Simulation summary

scalar-relativistic ωB97M-V predicts that an isolated pair of neutral Na and Se atoms (lowest electronic state found, head-on collision, by centre-of-mass energy) (remark: not checked against measurements) has a distance of closest approach (at 1 eV) of 1.833 Å, a distance of closest approach (at 3 eV) of 1.703 Å, a distance of closest approach (at 10 eV) of 1.459 Å, a distance of closest approach (at 30 eV) of 1.171 Å, a distance of closest approach (at 100 eV) of 0.891 Å and a distance of closest approach (at 300 eV) of 0.676 Å. PBE0-D3(BJ)//ωB97X-D3(BJ) gives the gas-phase dissociative ionization e⁻ + CuF(dmap) → Cu(dmap) + F⁺ + 2 e⁻ (dmap: 1-dimethylamino-2-propoxo) (remark: not checked against measurements; the double hybrid and the other functionals disagree) a thermochemical threshold energy at 0 K of 21.99 eV. DFT-HSE06 predicts that a near-interface interstitial H atom in the Al$_2$O$_3$-on-GaN(0001) stack (5.1 Å into the GaN from interface 2, the N face, (000-1), of GaN against Al2O3, bonded to 1 N at charge +1, bonded to 3 Ga at charge -1) (remark: one site in one model) has a net spin moment (charge state -1) of 0.00 μB, a length of the H atom's shortest bond, to Ga (charge state -1) of 1.774 Å and an intrinsic atomic orbital (IAO) charge of the H atom (charge state -1) of -0.24 e. DFT-PBEsol gives the symmetric Σ19 [$\bar{1}$11] tilt boundary on (532) planes in CsCl-type RhAl (remark: not checked against measurements) a work of separation of 3.41 J/m². r2SCAN-D4//ωB97X-D3(BJ) gives the gas-phase ion-pair formation e⁻ + SiMe2I → SiMe2⁺ + I⁻ + e⁻ (remark: not checked against measurements) a thermochemical threshold energy at 0 K of 7.15 eV. r2SCAN-D4//ωB97X-D3(BJ) gives the gas-phase ion-pair formation e⁻ + BMe(NMe2)2 → BMe(NMe2)⁺ + NMe2⁻ + e⁻ (remark: not checked against measurements) a thermochemical threshold energy at 0 K of 9.64 eV. DD-RSH-CAM gives the W$_{i}$ defect in zincblende AlP in No. 216 (remark: a lower state may be missing; this method missed its lab check on levels) a zero phonon line (hole capture at charge 0) of 1.46 eV, a relaxation energy (hole capture at charge 0) of 0.19 eV, a mean phonon energy (hole capture at charge 0) of 45 meV, a lower bound on the Huang Rhys factor (hole capture at charge 0) of 4.2, a classical barrier to nonradiative capture (hole capture at charge 0) of 2.12 eV and an emission peak if radiative (hole capture at charge 0) of 1.27 eV. r2SCAN+rVV10 gives tetragonal (P42/nmc) HfO2 with uncompensated vacancies on 1.56% of the O sites (clamped to the polar phase's (001) plane at -2% biaxial strain, in its own lowest orientation, Hf32O63 cell) (remark: this method missed its lab check) an energy relative to the polar Pca21 film of 70.5 meV per formula unit. r2SCAN+rVV10 gives a regular In-O bond near the interface of amorphous Al$_2$O$_3$ on bixbyite In$_2$O$_3$(001) (0.6 Å into the bixbyite In2O3 from interface 2, total charge 0, reaction: In-O + H2 → In-H + H-O) (remark: one path at one site in one model; not checked against measurements) a forward barrier of 1.37 eV. HSE06 at r2SCAN's lattice predicts that the (As$_{C}$ + H$_{i}$) complex in cubic diamond (C) (charge 0, C3v symmetry) has a bond length H-As (at the defect) of 1.434 Å. PBEsol ΔSCF on r2SCAN+rVV10 geometries gives a Cl atom (bonded to Hf) of intact adsorbed HfCp2Cl2 on uncovered (111) face of copper (coverage 1.14 per nm²) (remark: its lab check passed, but had no case like this; the hole is probably overscreened in this small cell; a charge-transfer final state, so the main line may lie higher) a core-level Cl 2p3/2 binding energy (from the Fermi level, calibrated to one measured line) of 199.02 eV. r2SCAN ΔSCF on r2SCAN+rVV10 geometries gives a C atom (in C4F6; bonded to 2 C and F; one of 2 alike) of reacted hexafluorobutadiene (inserted into a surface Ge-Si bond) on Si$_{0.5}$Ge$_{0.5}$(100)-2×1 with 1 ML of H (one on every dimer atom) (coverage 0.82 per nm²) (remark: its lab check passed, but had no case like this; one random arrangement of the alloy; other products may be lower; less sure, as electrons probably drifted into a level that the hole pulls down) a core-level C 1s binding energy (from the vacuum level of the adsorbate-free surface, calibrated to one measured line) of 291.85 eV.